DFT results

When IrSi$_{3}$As$_{2}$ (space group P1) is calculated with r²SCAN, the electron effective mass at 4° from [101] is 0.13 mₑ, the conduction-band effective mass at 27° to the b direction is 0.67 mₑ and the electron effective mass at 25° from [11−1] is 1.1 mₑ.